Calculated properties

| Formula | Space group | Functional | Remark | Result |
|---|---|---|---|---|
| Fe5Sb(PO4)6 | P1 | r2SCAN+U | - | elastic stiffness constant C44 50.9 GPa; elastic stiffness constant C55 47.7 GPa; elastic stiffness constant C66 55.0 GPa; elastic stiffness constant C14 11.3 GPa; elastic stiffness constant C15 4.9 GPa; elastic stiffness constant C16 -0.7 GPa |
| ScIr2Ga | P4/mmm | r²SCAN | - | elastic stiffness constant C11 297 GPa; elastic stiffness constant C12 155 GPa; elastic stiffness constant C13 184 GPa; elastic stiffness constant C33 236 GPa; elastic stiffness constant C44 94.1 GPa; elastic stiffness constant C66 135 GPa |
| Fr2NaInBr6 | Fm-3m | r2SCAN+rVV10 | - | elastic stiffness constant C11 42.0 GPa; elastic stiffness constant C12 11.3 GPa; elastic stiffness constant C44 10.8 GPa |
| NdS2 | P21/c | r²SCAN | - | elastic stiffness constant C46 2.6 GPa |
| Ba2PdH2S10O34 | P-1 | r²SCAN | - | elastic stiffness constant C24 -5.7 GPa; elastic stiffness constant C25 -2.8 GPa; elastic stiffness constant C26 -10.8 GPa; elastic stiffness constant C34 1.0 GPa; elastic stiffness constant C35 -4.0 GPa; elastic stiffness constant C36 -1.3 GPa |
| Zr2Al | I4/mcm | r²SCAN | - | elastic stiffness constant C11 134 GPa; elastic stiffness constant C12 86.3 GPa; elastic stiffness constant C13 85.5 GPa; elastic stiffness constant C33 159 GPa; elastic stiffness constant C44 73.6 GPa; elastic stiffness constant C66 57.7 GPa |
| V4ZnC2S | P-6m2 | r²SCAN | - | elastic stiffness constant C11 352 GPa; elastic stiffness constant C12 79.2 GPa; elastic stiffness constant C13 121 GPa; elastic stiffness constant C33 278 GPa; elastic stiffness constant C44 127 GPa |
| α-AgSO4 | C2/c | r²SCAN | - | elastic stiffness constant C44 12.4 GPa; elastic stiffness constant C55 16.8 GPa; elastic stiffness constant C66 14.8 GPa; elastic stiffness constant C15 -0.2 GPa; elastic stiffness constant C25 -1.7 GPa; elastic stiffness constant C35 -5.2 GPa |
| C24H30Ho2O18P6 | P-1 | r2SCAN+rVV10 | - | elastic stiffness constant C45 4.8 GPa; elastic stiffness constant C46 -0.9 GPa; elastic stiffness constant C56 1.5 GPa |
| Y6Te2Se | C2/m | r2SCAN+rVV10 | - | elastic stiffness constant C11 75.7 GPa; elastic stiffness constant C12 50.5 GPa; elastic stiffness constant C13 41.3 GPa; elastic stiffness constant C22 115 GPa; elastic stiffness constant C23 43.0 GPa; elastic stiffness constant C33 108 GPa |
| Ti5WC6 | C2/m | r²SCAN | - | elastic stiffness constant C11 568 GPa; elastic stiffness constant C12 141 GPa; elastic stiffness constant C13 148 GPa; elastic stiffness constant C22 568 GPa; elastic stiffness constant C23 150 GPa; elastic stiffness constant C33 558 GPa |
| ZnGa2Al3 | P-1 | r²SCAN | - | elastic stiffness constant C24 4.7 GPa; elastic stiffness constant C25 3.0 GPa; elastic stiffness constant C26 1.4 GPa; elastic stiffness constant C34 0.6 GPa; elastic stiffness constant C35 3.0 GPa; elastic stiffness constant C36 -3.7 GPa |
| CaFeAgP | P4/nmm | r²SCAN | - | elastic stiffness constant C11 129 GPa; elastic stiffness constant C12 58.6 GPa; elastic stiffness constant C13 34.5 GPa; elastic stiffness constant C33 80.0 GPa; elastic stiffness constant C44 8.5 GPa; elastic stiffness constant C66 69.4 GPa |
| SrAgAuAl2 | Imm2 | r²SCAN | - | elastic stiffness constant C11 107 GPa; elastic stiffness constant C12 33.0 GPa; elastic stiffness constant C13 64.1 GPa; elastic stiffness constant C22 106 GPa; elastic stiffness constant C23 63.1 GPa; elastic stiffness constant C33 95.9 GPa |
| Ba(AsF6)2 | P-1 | r2SCAN+rVV10 | - | elastic stiffness constant C24 -0.1 GPa; elastic stiffness constant C25 -3.3 GPa; elastic stiffness constant C26 -5.2 GPa; elastic stiffness constant C34 1.5 GPa; elastic stiffness constant C35 -5.8 GPa; elastic stiffness constant C36 4.4 GPa |
| V6MoGe2 | C2/m | r²SCAN | - | elastic stiffness constant C44 89.6 GPa; elastic stiffness constant C55 107 GPa; elastic stiffness constant C66 97.9 GPa; elastic stiffness constant C15 5.3 GPa; elastic stiffness constant C25 0.3 GPa; elastic stiffness constant C35 -14.3 GPa |
| InGa7O12 | P-1 | r²SCAN | - | elastic stiffness constant C11 268 GPa; elastic stiffness constant C12 108 GPa; elastic stiffness constant C13 141 GPa; elastic stiffness constant C22 278 GPa; elastic stiffness constant C23 140 GPa; elastic stiffness constant C33 255 GPa |
| Y6Ga2O | P21/c | r²SCAN | - | elastic stiffness constant C44 55.0 GPa; elastic stiffness constant C55 35.2 GPa; elastic stiffness constant C66 37.0 GPa; elastic stiffness constant C15 -1.7 GPa; elastic stiffness constant C25 1.8 GPa; elastic stiffness constant C35 2.6 GPa |
| CrAs4 | C2/c | r²SCAN | - | elastic stiffness constant C46 -0.9 GPa |
| Ba2Sb2O7 | Imma | r²SCAN | - | elastic stiffness constant C11 249 GPa; elastic stiffness constant C12 107 GPa; elastic stiffness constant C13 69.4 GPa; elastic stiffness constant C22 217 GPa; elastic stiffness constant C23 93.8 GPa; elastic stiffness constant C33 246 GPa |
| Zn4Ga3 | Immm | r²SCAN | elastically unstable | elastic stiffness constant C11 98.8 GPa; elastic stiffness constant C12 44.3 GPa; elastic stiffness constant C13 80.6 GPa; elastic stiffness constant C22 151 GPa; elastic stiffness constant C23 49.9 GPa; elastic stiffness constant C33 79.8 GPa |
| YZrSe3 | C2 | r2SCAN+rVV10 | - | elastic stiffness constant C44 39.2 GPa; elastic stiffness constant C55 38.7 GPa; elastic stiffness constant C66 38.8 GPa; elastic stiffness constant C15 -16.9 GPa; elastic stiffness constant C25 14.1 GPa; elastic stiffness constant C35 -1.8 GPa |
| CaLa2ZrAs4 | P2/m | r2SCAN+rVV10 | - | elastic stiffness constant C46 19.3 GPa |
| Y6SbAs2P3 | C2/m | r²SCAN | - | elastic stiffness constant C44 79.0 GPa; elastic stiffness constant C55 49.2 GPa; elastic stiffness constant C66 45.9 GPa; elastic stiffness constant C15 14.7 GPa; elastic stiffness constant C25 -8.2 GPa; elastic stiffness constant C35 -7.5 GPa |